PBEsol ΔSCF on r2SCAN+rVV10 geometries predicts that a surface Ru atom (bonded to 6 Al and 4 Ru, and to Cl of the adsorbate; level with the adsorbate-free surface's top heavy atom; one of 3 alike) beside reacted MoOCl4 (split into Cl3MoO (on Al and Ru) and Cl (on Al and Ru)) on bare, unpassivated (110) RuAl (areal coverage of 1.00 per square nanometer) (remark: its lab check passed, but had no case like this; other products may be lower) has a ruthenium 3d5/2 core-electron binding energy shift (ΔCEBE) from the same level in the substrate of -0.04 eV.